Computed values

DFT-PBEsol gives the (100) surface of CuGa2AsTe2 (space group I-4m2) (10.4 Å film) a surface energy of 0.5 J/m2. DFT (r2SCAN) gives Ti2AlN (space group R3m) a lattice constant a of 2.968 Å and a lattice constant c of 20.56 Å. hybrid DFT (HSE06) predicts that the (100) surface of UO3 (space group P212121) (7.8 Å film) has a mean distance to the nearest neighbour of 1.876 Å, a distance between the film's outermost nuclei of 7.728 Å and a shortest distance between two atoms of 1.745 Å. SG4 predicts that an Ir_{Ta}⁰ center (site 2 of 4) in TaVIr2Ge2 (space group Pm) (cell size N_atoms = 48) has a computed gap between filled and empty levels of 0.133 eV.